Computed values

BEEF-vdW predicts that orthorhombic Cu3S (copper sulfide) [No. 63] (remark: doubtful: it relaxed to a cell whose proportions differ from the given one's by over 8%) has a formation energy of 0.1 eV per atom.
HSE predicts that monoclinic Mg3Zn3S2Te4 [No. 8] has a formation energy of -0.9 eV per atom.
HSE gives tetragonal CsRb2KH4 (cesium rubidium potassium hydride) [No. 123] a formation energy of -0.2 eV per atom.
LDA predicts that rhombohedral Ir4As4TeSe3 [No. 146] (remark: doubtful: it includes the strain energy of another functional's geometry) has a formation energy of -0.5 eV per atom.